DFT results

RPBE ΔSCF on r2SCAN+rVV10 geometries gives a surface Ir atom (bonded to 9 Ir, and to Al of the adsorbate; level with the adsorbate-free surface's top heavy atom; one of 2 alike) beside the adsorbed product of the step AlMe2(OiPr) → AlMe(OiPr)* + Me* on clean Ir(111) (0.98 nm⁻² coverage) (remark: its lab check passed, but had no case like this; the product may have lower forms) a core-level Ir 4f7/2 binding energy (from the Fermi level, calibrated to one measured line) of 60.26 eV and a core-level Ir 4f7/2 binding-energy shift (relative to the substrate's own line) of -0.55 eV.